Calculated properties

compound; space group; case; functional; remark; result
tetragonal Al2AuPt2Ru; P-4m2, #115; -; hybrid DFT (HSE06); -; lowest ω_opt(Γ) (< 0 if imaginary) 86.91 cm-1
tetragonal RbCsH2Cl4; I422, #97; -; DFT-PBEsol; -; "lowest ω_opt(Γ) (< 0 if imaginary) 38.12 cm-1; direction-averaged optical dielectric constant 2.558; directionally averaged long-wavelength refractive index 1.599; double refraction (n_e − n_o) -0.108"
orthorhombic Cd4ZnSSe4; Imm2, #44; strained +1.5% in shear between [100] and [010]; DFT-PBEsol; -; lowest ω_opt(Γ) (< 0 if imaginary) 33.95 cm-1
trigonal Al2InN3; P3m1, #156; +2.25% biaxial strain in (10-10), no Poisson relaxation; DFT-PBEsol; -; lowest ω_opt(Γ) (< 0 if imaginary) 61.49 cm-1
trigonal AlZnNi4Zr2; P-3m1, #164; -; PET-OMat-S (machine-learned potential); -; lowest ω_opt(Γ) (< 0 if imaginary) 108.1 cm-1
NiAs-type PtSn; P63/mmc; +1.5% biaxial strain in the (0001) plane; DFT-PBEsol; -; lowest ω_opt(Γ) (< 0 if imaginary) 67.11 cm-1
orthorhombic Ga2STe2; Imm2, #44; at a pressure of 2 GPa; DFT (r2SCAN); -; "lowest ω_opt(Γ) (< 0 if imaginary) 64.52 cm-1; direction-averaged optical dielectric constant 8.186; directionally averaged long-wavelength refractive index 2.861"
tetragonal CuTaTi; P4/nmm, #129; at a pressure of 9 GPa; DFT-PBEsol; -; lowest ω_opt(Γ) (< 0 if imaginary) 104.9 cm-1
monoclinic IrBa3O6; C2/m, #12; -; MACE-MPA-0 (machine-learned potential); not the ground state; lowest ω_opt(Γ) (< 0 if imaginary) 65.91 cm-1
orthorhombic C3Si2; Imm2, #44; -; PET-OMAD-S (machine-learned potential); -; lowest ω_opt(Γ) (< 0 if imaginary) 152.6 cm-1
tetragonal AuTa4; I4/m, #87; -; HISS; -; lowest ω_opt(Γ) (< 0 if imaginary) 106.5 cm-1
MgZnTl2F6; Fm-3m; -; DFT (r2SCAN); -; "lowest ω_opt(Γ) (< 0 if imaginary) 63.03 cm-1; direction-averaged optical dielectric constant 3.153; directionally averaged long-wavelength refractive index 1.776; double refraction (n_e − n_o) 0.000"